ωB97M-V/SMD//B3LYP-D4 with no outer waters run on aqueous [Pt(NH3)(OH)4(H2O)], octahedral, singlet finished: Pt partial atomic charge (IAO) = 1.70 e, intrinsic atomic orbital charge on the ammonia ligand = 0.33 e, mean q_IAO per OH ligand = -0.56 e, intrinsic atomic orbital (IAO) charge of the aqua ligand = 0.20 e, partial charge on the most positive H atom from intrinsic atomic orbital analysis = 0.445 e
r2SCAN+rVV10 run on La/V-codoped ZrO₂ in the antipolar Pbca phase, 6.25 cation% La and 6.25 cation% V, no applied stress, one SQS realization with cell contents Zr₂₈La₂V₂O₆₄ finished: volume per cation site = 34.09 Å3
TASK run on B substituting for the Ge atom at a dangling-bond site (three Ge back bonds) near the Al₂O₃/Ge(001) interface, 0.5 Å into the germanium from its lower (001) interface with Al₂O₃ (interface 2) (remark: one site in one model; shallow levels aren't counted) finished: equilibrium charge state at E_F = E_VBM of Ge = 0.00 e, equilibrium charge state at E_F = E_C in Ge = -1 e
hybrid DFT (HSE06) run on monoclinic hafnium(IV) oxide (P2₁/c, no. 14), interstitial Ni (Niᵢ), spin-polarized, total moment 0 μB at charge state +2 and 1 μB at charge state +1 finished: ΔQ (+2/+1) = 2.13 amu^½ Å, largest shift in atomic position between the relaxed +2 and +1 charge states = 0.14 Å
DFT (r2SCAN) run on zinc blende GaN co-doped with 4.17% Mg and 4.17% Sn on the cation sites, no applied stress, one SQS realization with cell contents Ga₄₄Mg₂Sn₂N₄₈ (remark: not checked against measurements) finished: relative energy (wurtzite phase = 0) = 23.6 meV per formula unit
DFT (r2SCAN) run on germanium (Fd3̄m, no. 227), ordered alloy formed by replacing 1 out of every 16 Ge atoms with B, cell formula Ge₁₅B, SG F4̄3m, charge 0, shear plane (111), shear direction [112̄], other σ_ij = 0 finished: strain perpendicular to the slip plane at a shear strain of 21% = 0.2 %, strain perpendicular to the slip plane at a shear strain of 24.5% = 0.2 %, strain perpendicular to the slip plane at a shear strain of 26% = 0.2 %, strain perpendicular to the slip plane at a shear strain of 28% = 0.2 %, strain perpendicular to the slip plane at a shear strain of 31.5% = 0.0 %, strain perpendicular to the slip plane at a shear strain of 35% = 0.1 %
PBEsol on r2SCAN+rVV10 geometries run on shorted FeCAP made of (111)-oriented Pca21 HfO₂ and Ru(0001) electrodes, 6 cation planes thick, hcp Ru strained to fit the film, abrupt single-domain model, polarization counted from cubic fluorite, with 1 O removed for each outermost cation at its top interface, polarized toward the top interface (remark: the same calculation in HSE06 missed its lab check) finished: electron barrier Φ_e at the interface with negative bound polarization charge = 1.70 eV, electron Schottky barrier height with polarization pointing toward the interface = 1.38 eV, hole Schottky barrier height with polarization pointing away from the interface = 2.62 eV, Φ_p (P pointing toward the interface) = 2.94 eV
r2SCAN+rVV10 on rev-vdW-DF2 geometries run on bare NiAl(110), ordered monolayer of the thiol C12H26S (R-SH → RS* + ½ H2, R = dodecyl), 3.46 molecules per nm², 2 per cell (remark: this kind of calculation missed its lab check; such changes were mostly too negative) finished: overlayer-induced change in work function ΔW = -1.17 eV
RPBE on rescaled r2SCAN geometries run on tungsten monocarbide (P6̄m2, no. 187), He bound to the W vacancy, He neighbors: 6 C + 8 W, incl. vacancy formation energy, μ(He) from He(g), μ(W) from elemental W (remark: not checked against measurements) finished: solution energy E_sol excluding zero-point energy = 7.63 eV, ZPE-corrected solution energy (ZPE from r2SCAN) = 7.74 eV
DFT (PBEsol) run on Pd3 adsorbed on clean wurtzite ZnO(101̄0), lowest total energy among the structures sampled, no cluster-surface reaction (remark: the same calculation in r2SCAN+rVV10 missed its lab check) finished: energy gain per atom on clustering of isolated adatoms (positive if clustering is favourable) = 0.71 eV, energy required to detach a single atom from the cluster onto the bare surface as an isolated adatom = 1.49 eV, excess energy per atom relative to the bulk metal = 1.67 eV, energy released per atom on forming the adsorbed cluster from free gas-phase atoms (positive if exothermic) = 2.77 eV
RPBE on rescaled r2SCAN geometries run on titanium (P6₃/mmc, no. 194), free-standing (0001) slab, 0.7 nm thick,, 3-layer slab at 300 K, current in the [11̄00] direction (remark: not checked against measurements; functionals differ widely on its moments) finished: G_ball/W (ΔE_F = -0.2 eV) = 6.26 G₀/nm, G_ball/W (ΔE_F = -0.1 eV) = 7.56 G₀/nm, G_ball/W (ΔE_F = +0.1 eV) = 10.4 G₀/nm, G_ball/W (ΔE_F = +0.2 eV) = 10.9 G₀/nm
DFT (PBEsol) run on bare Rh(111) surface, band of the skeletal bend at C bonded to Ni, O and Rh (mixed with the skeletal bend at Ni bonded to three C and three Rh; skeletal bend at Rh bonded to C, Ni and 9 Rh; the higher in wavenumber of 2 such; 3 modes per cell) at the reacting site after the step Ni(CO)4 → Ni(CO)3* + CO*, in-plane cell area of 1.0 nm² (remark: not checked against measurements; the product may have lower forms) finished: infrared intensity I_⊥ (per cell, field perpendicular to the surface plane) = 2.6 km/mol
DFT (r2SCAN) run on red copper oxide (Pn3̄m, no. 224), substitutional N on the O site adjacent to substitutional N on the O site (N_O–N_O), ground-state structure at each charge state q (remark: the spin is unsure; not checked against measurements) finished: (-/0) level relative to the valence band maximum = 0.26 eV, pressure coefficient of the (0/-1) charge transition level with respect to the valence band edge = -2 meV/GPa, pressure coefficient of the (0/-1) transition level relative to the conduction band, as depth below the CBM = 20 meV/GPa
r2SCAN+rVV10 on r2SCAN geometries run on Mo_i in amorphous ZrO₂, in the 0 charge state, mean over the most stable site of each cell (remark: not checked against measurements; a learned potential made the glass; an electronic state is unsure) finished: dissolution energy relative to bulk Mo = 2.82 eV, solution energy relative to a free Mo atom = -3.17 eV
DLPNO-CCSD(T)/CBS//B3LYP-D4 plus ωB97M-V/SMD solvation run on reaction Si(OH)F₂-OH + H2O (Si–O cleavage, aq), neat H₂O, associative path, 3 added explicit H₂O (remark: this method missed its lab check; the vibrations don't confirm a saddle) finished: Gibbs free energy of the first transition state (Si-O bond formation) relative to the separated reactants at 25 °C = 29.3 kJ mol⁻¹, G(TS4) − G(separated reactants) for Si-O cleavage at 25 °C = 28.1 kJ mol⁻¹
BEEF-vdW on rev-vdW-DF2 geometries run on bare Au(111), ordered monolayer of the amine C12H27N (R-NH2 → RNH2*, R = dodecyl), 3.92 molecules per nm², 2 per cell (remark: this kind of calculation missed its lab check; such changes were mostly too negative; without the herringbone reconstruction) finished: overlayer-induced change in work function ΔW = -2.42 eV